First-principles data

1. CoSi$_2$(111) without adsorbates, its outer trilayer consisting of one Co plane between two Si planes, surface Co atom (bonded to 7 Si, and to Zn of the adsorbate; 0.6 Å below the adsorbate-free surface's top heavy atom; one of 2 alike) beside reacted ZnEt2 (split into C2H5Zn (on Co and Si) and C2H5 (on Si)), coverage 0.91 per nm²: r2SCAN ΔSCF on r2SCAN+rVV10 geometries (remark: its lab check passed, but had no case like this; other products may be lower) core-level Co 2p3/2 binding-energy shift (relative to the substrate's own line) -0.28 eV, initial-state part of the Co 2p3/2 shift (relative to the substrate's own line) -0.13 eV, final-state (screening) part of the Co 2p3/2 shift (relative to the substrate's own line) -0.15 eV